Computed values

1. YSc4Hf in Amm2, #38: HSE (remark: doubtful: it includes the strain energy of another functional's geometry) formation energy 0.0 eV/atom
2. Ga2In6Sb5PAs2 in Cm, #8: GGA-PBEsol formation energy -0.1 eV/atom
3. Y4Co4InGa in P4/m, #83: r²SCAN (remark: doubtful: it relaxed to a cell whose proportions differ from the given one's by over 8%) formation energy -0.3 eV/atom
4. Y2AuCuSi2 in P-6m2, #187: PET-MAD-S 1.6 (machine-learned potential) formation energy -0.8 eV/atom
5. Mo2Re2S5Te3 in Pm, #6: rVV10 formation energy -0.4 eV/atom
6. SrAu6Ge in R-3m: r²SCAN formation energy -0.3 eV/atom
7. LaRu2GeN in Cmcm, #63: r2SCAN+SOC (remark: doubtful: it includes the strain energy of another functional's geometry) formation energy -0.7 eV/atom
8. Sr3Au4Cu2 in C2/m, #12: optB88-vdW (remark: doubtful: it includes the strain energy of another functional's geometry) formation energy -0.6 eV/atom